CsCu3S2 in P-3m1, neutral Cu-on-S antisite, 36-atom cell
functional: r2SCAN
total spin magnetic moment of the cell: 1 μB
highest spin magnetic moment among all atomic sites: 0.147 μB

Co₇Cu in #225, neutral cobalt vacancy (next to 12 Co), cell size N_atoms = 32
functional: PBEsol
remark: doubtful
total spin magnetic moment of the cell: 44.61 μB

Cd₅HgSbSe₅ in #146, close dopant pair
functional: r2SCAN
remark: doubtful
total spin magnetic moment of the cell: 0.125 μB
highest spin magnetic moment among all atomic sites: 0.032 μB

O1-nickel dioxide, sodium substitutional on nickel, on 1 of 9 sublattice sites
functional: rVV10
total spin magnetic moment of the cell: 3 μB
highest spin magnetic moment among all atomic sites: 0.345 μB

Cu2CdSiS4 in Pmn21, Br substituting for S (site 2 of 3), 1 in 16
functional: LDA
total spin magnetic moment of the cell: 0.926 μB
highest spin magnetic moment among all atomic sites: 0.473 μB

4H-tin(IV) sulfide in #186, lithium substitutional on tin, on 1 of 8 sublattice sites
functional: r2SCAN
total spin magnetic moment of the cell: 3 μB
highest spin magnetic moment among all atomic sites: 0.308 μB

CaMgTi₂O₆ in #146, silver substitutional on magnesium, on 1 of 4 sublattice sites
functional: PBEsol
total spin magnetic moment of the cell: 1 μB
highest spin magnetic moment among all atomic sites: 0.400 μB

ScGaAlN₃ in #36, neutral scandium interstitial, cell size N_atoms = 24
functional: mBEEF
total spin magnetic moment of the cell: 1 μB
highest spin magnetic moment among all atomic sites: 0.144 μB